[r²SCAN with HSE06 band edges] ordered In0.5Al0.5N (space group Pna21), substitutional Si on the Al site, μ_i fixed by the host's decomposition phases: formation energy (charge +1, Fermi level at VBM) = -2.35 eV, formation energy (charge 0, Fermi level at VBM) = 0.39 eV
[r²SCAN with HSE06 band edges] GaNOZn (space group Pca21), vacancy on the Ga sublattice, μ_i fixed by the host's decomposition phases (remark: further charges may be stable): formation energy (charge +3, Fermi level at VBM) = 3.15 eV, formation energy (charge +2, Fermi level at VBM) = 4.41 eV, formation energy (charge +1, Fermi level at VBM) = 5.22 eV, formation energy (charge 0, Fermi level at VBM) = 6.83 eV, formation energy (charge -1, Fermi level at VBM) = 8.43 eV, formation energy (charge -2, Fermi level at VBM) = 10.80 eV